We ran r2SCAN+U on MgTi2VO6 in R3 (at 600 K) and found that its lattice contribution to the thermal conductivity parallel to a is 5.8 W/(m K), its lattice thermal conductivity along [010] is 5.8 W/(m K) and its c-axis phonon thermal conductivity k_ph is 6.0 W/(m K). We ran r²SCAN on Lu1 O1 P1 Zn1 in R-3m and found that its square root of the per-axis mean-square displacement (MSD) of Lu at 0 K is 0.031 angstrom, its square root of the per-axis mean-square displacement (MSD) of Zn at 0 K is 0.046 angstrom, its square root of the per-axis mean-square displacement (MSD) of P at 0 K is 0.047 angstrom and its square root of the per-axis mean-square displacement (MSD) of O at 0 K is 0.055 angstrom. When CsEuSiS4 in P212121 (at 600 K) is calculated with r2SCAN+rVV10, the lattice heat conductivity is 0.50 W/(m K), the κ_L (isotopically pure) is 0.50 W/(m K), the lattice thermal conductivity κ_L for 100 nm grains is 0.45 W/(m K), the phonon thermal diffusivity is 0.34 mm²/s, the constant-volume heat capacity is 1.46 MJ/(m³ K) and the heat-capacity-weighted anharmonic phonon linewidth as a percentage of frequency is 5.3. We ran r²SCAN on Mg3 Mn1 S4 in P2/c (T = 300 K) and found that its frequency at which the normalised accumulated lattice thermal conductivity reaches 50% is 58 1/cm and its frequency at which the normalised accumulated lattice thermal conductivity reaches 90% is 228 1/cm. When La5Ru2 in C2/c is calculated with r²SCAN, the phonon energy at 50% accumulation of the 77 K electrical resistivity is 7.1 meV. When Zn3CoAl8O16 in P-4m2 is calculated with HSE06, the high-frequency dielectric constant ε_∞ is 3.18, the real part of the refractive index is 1.78, the birefringence is 0.000, the sub-bandgap reflectance is 0.079 and the electronic part of the polarisability (α_el) is 26.6 Å³ per formula unit. We ran r2SCAN+rVV10 on C6 Fe1 K1 N3 O3 in R-3 (remark: without LO-TO splitting) and found that its maximum zone-center phonon frequency (no LO-TO splitting) is 2230 1/cm. We ran r²SCAN on GdMoO4F in P21/c and found that its rms displacement u_rms of O along [100] at T = 298 K is 0.112 angstrom, its √⟨u_b²⟩ of O at 298 K is 0.108 angstrom, its rms vibrational amplitude of oxygen in the c direction at 298 K is 0.108 angstrom, its rms displacement u_rms of F along [100] at T = 298 K is 0.118 angstrom, its √⟨u_b²⟩ of F at 298 K is 0.103 angstrom and its rms vibrational amplitude of fluorine in the c direction at 298 K is 0.101 angstrom.